[r2SCAN+rVV10] FeBr3 (space group R-3, no. 148): lattice constant a = 6.415 Å, lattice constant c = 18.25 Å, density = 4.529 g/cm³, mean distance to the nearest neighbour = 2.534 Å, shortest distance from Fe to its first shell of neighbours = 2.534 Å, longest distance from Fe to its first shell of neighbours = 2.538 Å [measured: a = 6.42, c = 18.4 Å (α-TiCl3 type, X-ray diffraction), density 4.5 g/cm³ (hexagonal)]